Calculated properties

r2SCAN+rVV10 run on tetragonal Cd₂TeSe(112) surface in P-4m2 finished: γ_surf = 0.40 J m-2
r2SCAN run on rhombohedral Ba₂SbI(10-14) surface in R-3m finished: γ_surf = 0.29 J m-2